Simulation summary

* MnCo2Sn3 [Cmmm, No. 65], biaxially strained by -1% in the (100) plane: DFT (r2SCAN) unit-cell parameter a 5.553 Å, lattice parameter b 8.760 Å, unit-cell parameter c 4.319 Å, crystallographic density D_x 8.361 g/cm3, mean NN distance 2.607 Å, shortest bond length from Sn to its first coordination sphere 2.593 Å
* Li3YP2 [P-3m1, No. 164]: hybrid DFT (HSE06) computed minimum direct energy gap 1.866 eV
* SeO2 [P42/mbc]: rVV10 wavenumber of the lowest-lying optical phonon at the Brillouin zone centre (negative if imaginary) 23.33 cm^-1
* Sr2CaMg3 [P4/mmm, No. 123]: BLYP cell volume per atom 35.8 Å^3/atom
* ZrCuGe2 [P4/nmm]: rev-vdW-DF2 near-Fermi-level density of states (DOS, window half-width ≈ 0.2 eV) 0.436 states/eV per atom
* SrMnCoAs2 [F222, No. 22]: hybrid DFT (HSE06) total magnetic moment per atom 0.60 μB/atom
* Ga2BiAs [P-4m2]: PET-OMat-S+D3(BJ) (machine-learned potential) cell volume per atom 27.4 Å^3/atom
* HfZrS2Se2 [P2/m, No. 10]: r2SCAN+D3(BJ) unit-cell parameter a 6.061 Å, lattice parameter b 3.703 Å, unit-cell parameter c 6.419 Å, crystallographic density D_x 5.669 g/cm3, mean NN distance 2.591 Å, mean interatomic distance between zirconium and its 6 nearest neighbouring atoms 2.642 Å
* MgHgZn2S4 [R3m, No. 160], biaxially strained by +2.4% in the (0001) plane: LDA+U ΔE vs. the undeformed cell 8.473 meV atom⁻¹, mean in-plane stress σ_∥ (positive = tensile) 2.758 GPa
* Ba2ScSnO6 [Fm-3m, No. 225]: DFT (r2SCAN) computed band-gap energy 0.00 eV
* MgHf2Sn [P4/mmm]: DFT (r2SCAN) θ_D from the mean sound velocity 284.8 K
* α-zinc pyrovanadate [C2/c, No. 15], +3% (001) biaxial strain, out-of-plane dimension fixed: DFT (r2SCAN) mean NN distance 1.753 Å, shortest bond length from O to its first coordination sphere 1.663 Å, largest O–ligand distance in the first coordination shell 1.780 Å
* chalcopyrite MgSiP2 [I-42d], at 0.5 GPa: hybrid DFT (HSE06) computed band-gap energy 1.99 eV [experiment: MgSiP2 (chalcopyrite, I-42d) at ambient pressure: band gap = 2.03 eV]
* Pb4Hg2Se2TeS3 [C2]: hybrid DFT (HSE06) computed minimum direct energy gap 1.198 eV
* In5Al2As7 [R3m, No. 160]: DFT (r2SCAN) cell volume per atom 26.8 Å^3/atom
* B2 VRu [Pm-3m, No. 221]: LDA (VWN) near-Fermi-level density of states (DOS, window half-width ≈ 0.4 eV) 1.669 states/eV per atom
* Nb5Mo [P4/mmm, No. 123]: vdW-DF2 wavenumber of the lowest-lying optical phonon at the Brillouin zone centre (negative if imaginary) 53.60 cm^-1
* Mg5GaSn [P4/mmm, No. 123]: AM05 E_form -0.11 eV atom⁻¹
* MgCN2 [R-3m]: DFT (LDA) cell volume per atom 10.4 Å^3/atom
* SrCaRuH6 [F-43m]: DFT (r2SCAN) static dielectric constant κ 11.0
* TiAl2Si [I4/mmm]: TM basal-plane ρλ 15.49 10⁻¹⁶ Ω m², c-axis resistivity scaling figure of merit (ρ_0λ) 14.87 10⁻¹⁶ Ω m²
* SrMgAl2 [R3m, No. 160]: DFT (r2SCAN) computed band-gap energy 0.00 eV
* Ti3Pt2Ga [P4/mmm, No. 123]: DFT (r2SCAN) near-Fermi-level density of states (DOS, window half-width ≈ 0.2 eV) 0.958 states/eV per atom, unscreened plasma energy averaged over polarisation directions 4.689 eV, bare in-plane plasma frequency ω_p,ab 4.556 eV, Drude ħω_p (c-axis component) 4.944 eV, direction-averaged resistivity scaling figure of merit (ρ_0λ) 8.785 10⁻¹⁶ Ω m², basal-plane ρλ 8.315 10⁻¹⁶ Ω m²
* Zr3NiAgCuAl3 [P-6, No. 174]: vdW-DF2 near-Fermi-level density of states (DOS, window half-width ≈ 0.2 eV) 0.577 states/eV per atom